First-principles data

crystal & symmetry & measured & method & remark & result \\
\hline
Sc3Mn4Fe14In4Sn14 & No. 65 & - & r2SCAN & - & magnetic moment 0.00 μB per atom \\
Sc3ZrCo2Ga2 & No. 224 & - & r2SCAN & - & modulus of rigidity 57 GPa; modulus of elasticity in tension 145 GPa \\
h-BN-type ZnO & - & ZnO (P63mc): saturation moment per atom 0.0045 μB (298 K, defect-induced, 480 nm sputtered oxygen-tuned film; thicker films diamagnetic, SQUID magnetometry) & LDA & - & magnetic moment 0.00 μB per atom \\
(111)-oriented NbSn3 surface & No. 136 & - & r2SCAN & on (111), next to Nb & NH3 dissociation barrier relative to the adsorbed molecule at the r2SCAN level 1.19 eV; transition-state (TS) energy for NH3 splitting at the r2SCAN level -0.01 eV; r2SCAN energy of NH3 fragments coadsorbed on neighboring sites -0.84 eV \\
TiVO4 & No. 12 & - & r2SCAN+U+rVV10 & the magnetic order is undecided & highest magnetic moment on any atom 0.72 μ_B; saturation magnetization 0.17 T; energy by which FM order is favored over the best competing order 0.0 meV per magnetic atom \\
BaThSc2OsGeN & No. 129 & - & r2SCAN & - & incompressibility 58 GPa \\
MoGaGe2 & No. 139 & - & r2SCAN+rVV10 & - & magnetic moment 0.00 μB per atom \\
Ti4Fe3Co & R-3m & - & r2SCAN & - & magnetic moment 0.14 μB per atom \\